According to GGA-PBEsol, NaFeO6I (P312) has an average volume per atom of 12.5 Å³/atom.
At the GGA-PBEsol level, InAl4N5 (R-3m) shows an average volume per atom of 9.1 Å³/atom.